DFT results

binary-encounter-Bethe (BEB) theory on Hartree-Fock orbitals with an ωB97M-V threshold gives gaseous SO2F2 (name: sulfuryl fluoride) (remark: not checked against measurements) a 200 eV total electron ionisation (EI) cross-section of 5.70 Å², a 500 eV total electron ionisation (EI) cross-section of 3.78 Å² and a 1000 eV total electron ionisation (EI) cross-section of 2.41 Å².
binary-encounter-Bethe (BEB) theory on Hartree-Fock orbitals with an ωB97M-V threshold predicts that gaseous RuO4 (name: ruthenium tetroxide) (remark: not checked against measurements; its ionization threshold is unsure; Hartree-Fock's electronic state may differ from DFT's) has a 200 eV total electron ionisation (EI) cross-section of 7.65 Å², a 500 eV total electron ionisation (EI) cross-section of 4.94 Å² and a 1000 eV total electron ionisation (EI) cross-section of 3.12 Å².
binary-encounter-Bethe (BEB) theory on Hartree-Fock orbitals with an ωB97M-V threshold gives gaseous CF3CN (name: trifluoroacetonitrile) (remark: not checked against measurements) a 200 eV total electron ionisation (EI) cross-section of 6.10 Å², a 500 eV total electron ionisation (EI) cross-section of 4.03 Å² and a 1000 eV total electron ionisation (EI) cross-section of 2.57 Å².
binary-encounter-Bethe (BEB) theory on Hartree-Fock orbitals with an ωB97M-V threshold predicts that gaseous GeH3F (name: fluorogermane) (remark: not checked against measurements) has a 200 eV total electron ionisation (EI) cross-section of 4.09 Å², a 500 eV total electron ionisation (EI) cross-section of 2.45 Å² and a 1000 eV total electron ionisation (EI) cross-section of 1.50 Å².
binary-encounter-Bethe (BEB) theory on Hartree-Fock orbitals with an ωB97M-V threshold predicts that gaseous GeHF3 (name: trifluorogermane) (remark: not checked against measurements) has a 200 eV total electron ionisation (EI) cross-section of 5.03 Å², a 500 eV total electron ionisation (EI) cross-section of 3.32 Å² and a 1000 eV total electron ionisation (EI) cross-section of 2.11 Å².
binary-encounter-Bethe (BEB) theory on Hartree-Fock orbitals with an ωB97M-V threshold predicts that gaseous GaMeF2 (name: difluoro(methyl)gallium) (remark: not checked against measurements) has a 200 eV total electron ionisation (EI) cross-section of 6.32 Å², a 500 eV total electron ionisation (EI) cross-section of 4.20 Å² and a 1000 eV total electron ionisation (EI) cross-section of 2.71 Å².
binary-encounter-Bethe (BEB) theory on Hartree-Fock orbitals with an ωB97M-V threshold predicts that gaseous ZrFCl3 (name: trichlorofluorozirconium) (remark: not checked against measurements; Hartree-Fock's electronic state may differ from DFT's) has a 200 eV total electron ionisation (EI) cross-section of 10.2 Å², a 500 eV total electron ionisation (EI) cross-section of 6.07 Å² and a 1000 eV total electron ionisation (EI) cross-section of 3.70 Å².
binary-encounter-Bethe (BEB) theory on Hartree-Fock orbitals with an ωB97M-V threshold gives gaseous AlF3(OMe2) (name: (dimethyl ether)trifluoroaluminium) (remark: not checked against measurements) a 200 eV total electron ionisation (EI) cross-section of 9.81 Å², a 500 eV total electron ionisation (EI) cross-section of 6.27 Å² and a 1000 eV total electron ionisation (EI) cross-section of 3.94 Å².
binary-encounter-Bethe (BEB) theory on Hartree-Fock orbitals with an ωB97M-V threshold predicts that gaseous ClF (name: chlorine monofluoride) (remark: not checked against measurements) has a 200 eV total electron ionisation (EI) cross-section of 3.41 Å², a 500 eV total electron ionisation (EI) cross-section of 2.11 Å² and a 1000 eV total electron ionisation (EI) cross-section of 1.31 Å².
binary-encounter-Bethe (BEB) theory on Hartree-Fock orbitals with an ωB97M-V threshold gives gaseous CuF2 (name: copper difluoride) (remark: not checked against measurements; Hartree-Fock's electronic state may differ from DFT's) a 200 eV total electron ionisation (EI) cross-section of 4.69 Å², a 500 eV total electron ionisation (EI) cross-section of 3.33 Å² and a 1000 eV total electron ionisation (EI) cross-section of 2.21 Å².
binary-encounter-Bethe (BEB) theory on Hartree-Fock orbitals with an ωB97M-V threshold predicts that gaseous CH2FCH2F (name: 1,2-difluoroethane) (remark: not checked against measurements) has a 200 eV total electron ionisation (EI) cross-section of 5.75 Å², a 500 eV total electron ionisation (EI) cross-section of 3.68 Å² and a 1000 eV total electron ionisation (EI) cross-section of 2.31 Å².
binary-encounter-Bethe (BEB) theory on Hartree-Fock orbitals with an ωB97M-V threshold gives gaseous AsO2F (name: fluorodioxoarsenic) (remark: not checked against measurements) a 200 eV total electron ionisation (EI) cross-section of 5.30 Å², a 500 eV total electron ionisation (EI) cross-section of 3.39 Å² and a 1000 eV total electron ionisation (EI) cross-section of 2.13 Å².
binary-encounter-Bethe (BEB) theory on Hartree-Fock orbitals with an ωB97M-V threshold predicts that gaseous OsO3F2 (name: difluorotrioxoosmium) (remark: not checked against measurements; its ionization threshold is unsure; Hartree-Fock's electronic state may differ from DFT's) has a 200 eV total electron ionisation (EI) cross-section of 7.98 Å², a 500 eV total electron ionisation (EI) cross-section of 5.30 Å² and a 1000 eV total electron ionisation (EI) cross-section of 3.38 Å².
binary-encounter-Bethe (BEB) theory on Hartree-Fock orbitals with an ωB97M-V threshold predicts that gaseous AlF2Cl (name: chlorodifluoroaluminium) (remark: not checked against measurements) has a 200 eV total electron ionisation (EI) cross-section of 5.73 Å², a 500 eV total electron ionisation (EI) cross-section of 3.56 Å² and a 1000 eV total electron ionisation (EI) cross-section of 2.22 Å².
binary-encounter-Bethe (BEB) theory on Hartree-Fock orbitals with an ωB97M-V threshold gives gaseous MoF5(NCO) (name: pentafluoro(isocyanato)molybdenum) (remark: not checked against measurements; Hartree-Fock's electronic state may differ from DFT's) a 200 eV total electron ionisation (EI) cross-section of 10.6 Å², a 500 eV total electron ionisation (EI) cross-section of 7.07 Å² and a 1000 eV total electron ionisation (EI) cross-section of 4.53 Å².
binary-encounter-Bethe (BEB) theory on Hartree-Fock orbitals with an ωB97M-V threshold predicts that gaseous XeF2 (name: xenon difluoride) (remark: not checked against measurements) has a 200 eV total electron ionisation (EI) cross-section of 5.26 Å², a 500 eV total electron ionisation (EI) cross-section of 3.31 Å² and a 1000 eV total electron ionisation (EI) cross-section of 2.07 Å².
binary-encounter-Bethe (BEB) theory on Hartree-Fock orbitals with an ωB97M-V threshold predicts that gaseous RhF4 (name: rhodium tetrafluoride) (remark: not checked against measurements; Hartree-Fock's electronic state may differ from DFT's) has a 200 eV total electron ionisation (EI) cross-section of 6.75 Å², a 500 eV total electron ionisation (EI) cross-section of 4.62 Å² and a 1000 eV total electron ionisation (EI) cross-section of 2.98 Å².
binary-encounter-Bethe (BEB) theory on Hartree-Fock orbitals with an ωB97M-V threshold gives gaseous ReO2F3 (name: trifluorodioxorhenium) (remark: not checked against measurements; Hartree-Fock's electronic state may differ from DFT's) a 200 eV total electron ionisation (EI) cross-section of 7.74 Å², a 500 eV total electron ionisation (EI) cross-section of 5.18 Å² and a 1000 eV total electron ionisation (EI) cross-section of 3.32 Å².
binary-encounter-Bethe (BEB) theory on Hartree-Fock orbitals with an ωB97M-V threshold gives gaseous MnF4 (name: manganese tetrafluoride) (remark: not checked against measurements; its ionization threshold is unsure; Hartree-Fock's electronic state may differ from DFT's) a 200 eV total electron ionisation (EI) cross-section of 5.95 Å², a 500 eV total electron ionisation (EI) cross-section of 4.15 Å² and a 1000 eV total electron ionisation (EI) cross-section of 2.71 Å².
binary-encounter-Bethe (BEB) theory on Hartree-Fock orbitals with an ωB97M-V threshold predicts that gaseous Mo(CF3)F5 (name: pentafluoro(trifluoromethyl)molybdenum) (remark: not checked against measurements; Hartree-Fock's electronic state may differ from DFT's) has a 200 eV total electron ionisation (EI) cross-section of 11.1 Å², a 500 eV total electron ionisation (EI) cross-section of 7.60 Å² and a 1000 eV total electron ionisation (EI) cross-section of 4.92 Å².
binary-encounter-Bethe (BEB) theory on Hartree-Fock orbitals with an ωB97M-V threshold gives gaseous SnF2Cl2 (name: dichlorodifluorotin) (remark: not checked against measurements) a 200 eV total electron ionisation (EI) cross-section of 8.23 Å², a 500 eV total electron ionisation (EI) cross-section of 5.02 Å² and a 1000 eV total electron ionisation (EI) cross-section of 3.09 Å².
binary-encounter-Bethe (BEB) theory on Hartree-Fock orbitals with an ωB97M-V threshold gives gaseous SnMeF3 (name: trifluoro(methyl)tin) (remark: not checked against measurements) a 200 eV total electron ionisation (EI) cross-section of 7.12 Å², a 500 eV total electron ionisation (EI) cross-section of 4.56 Å² and a 1000 eV total electron ionisation (EI) cross-section of 2.86 Å².
binary-encounter-Bethe (BEB) theory on Hartree-Fock orbitals with an ωB97M-V threshold predicts that gaseous InF3(OMe2) (name: (dimethyl ether)trifluoroindium) (remark: not checked against measurements) has a 200 eV total electron ionisation (EI) cross-section of 11.3 Å², a 500 eV total electron ionisation (EI) cross-section of 7.38 Å² and a 1000 eV total electron ionisation (EI) cross-section of 4.68 Å².
binary-encounter-Bethe (BEB) theory on Hartree-Fock orbitals with an ωB97M-V threshold predicts that gaseous BF3(NCMe) (name: (acetonitrile)trifluoroboron) (remark: not checked against measurements; its ionization threshold is unsure) has a 200 eV total electron ionisation (EI) cross-section of 8.59 Å², a 500 eV total electron ionisation (EI) cross-section of 5.52 Å² and a 1000 eV total electron ionisation (EI) cross-section of 3.47 Å².